Calculated properties

ordered Ti₅Ge₂.₅Si₀.₅ (Amm2, no. 38) was studied in PET-OMAD-S (machine-learned potential), where its formation energy equals -0.8 eV per atom.
Within PET-OMAD-S (machine-learned potential), NbMo₅ (Cmmm, no. 65) is found to have a formation energy of -0.1 eV per atom.
Within DFT-PBEsol, Hf₂GeSiO₈ (C2, no. 5) is found to have a formation energy of -2.8 eV per atom.
tetragonal Ru2Si3 (P-4c2) was studied in r²SCAN+rVV10 (remark: doubtful: it includes the strain energy of another functional's geometry), where its formation energy equals -0.6 eV per atom.
VZr₂N₃ (P3̄m1, no. 164) was studied in DFT-PBEsol (remark: doubtful), where its formation energy equals -1.6 eV per atom.
Within DFT-r2SCAN, Pb₂GaNbO₆ (Amm2, no. 38) (remark: doubtful: it includes the strain energy of another functional's geometry) is found to have a formation energy of -2.1 eV per atom.
Ba₂CuWO₆ (I4/m, no. 87) was studied in DFT-PBEsol, where its formation energy equals -2.4 eV per atom.
Within r²SCAN+D3(BJ), ordered InSe₀.₇₅S₀.₂₅ (P3m1, no. 156) (remark: doubtful: it includes the strain energy of another functional's geometry) is found to have a formation energy of -0.7 eV per atom.